r2SCAN+rVV10 run on vacuum-separated HfO₂ (011) slab containing 3 cation planes and constructed from the non-centrosymmetric orthorhombic structure (space group Pca2_1), polar along c, both faces bare and identified by their as-cleaved polarity (remark: not checked against measurements; the film left that phase as it relaxed, and what it became depends on the search) finished: layer-averaged cation Bader charge (cation layer 1, numbered from the positive face of the polarisation) = 2.57 e, layer-averaged cation Bader charge (cation layer 2, numbered from the positive face of the polarisation) = 2.62 e, layer-averaged cation Bader charge (cation layer 3, numbered from the positive face of the polarisation) = 2.57 e
r2SCAN+rVV10 run on vacuum-separated Hf₀.₅Zr₀.₅O₂ (001) slab containing 4 cation layers and constructed from the monoclinic structure (space group P21/c), alternately stacked Hf and Zr planes, 2 F replacing one O at a coverage of 2 substitution(s) per 27 Å² cell on each face (remark: not checked against measurements) finished: avg. cation Bader charge, cation layer no. 1 from higher-vacuum-level surface = 2.76 e, avg. cation Bader charge, cation layer no. 2 from higher-vacuum-level surface = 2.66 e, avg. cation Bader charge, cation layer no. 3 from higher-vacuum-level surface = 2.66 e, avg. cation Bader charge, cation layer no. 4 from higher-vacuum-level surface = 2.76 e
r2SCAN+rVV10 run on a free-standing (101) film of 8 cation layers cut from polar orthorhombic (Pca21) ZrO2, polar axis c, bare (remark: not checked against measurements; it may have no barrier to the lower form; only metastable) finished: layer-averaged cation Bader charge (cation layer 1, numbered from the positive face of the polarisation) = 2.57 e, layer-averaged cation Bader charge (cation layer 2, numbered from the positive face of the polarisation) = 2.64 e, layer-averaged cation Bader charge (cation layer 3, numbered from the positive face of the polarisation) = 2.67 e, layer-averaged cation Bader charge (cation layer 4, numbered from the positive face of the polarisation) = 2.68 e, layer-averaged cation Bader charge (cation layer 5, numbered from the positive face of the polarisation) = 2.68 e, layer-averaged cation Bader charge (cation layer 6, numbered from the positive face of the polarisation) = 2.69 e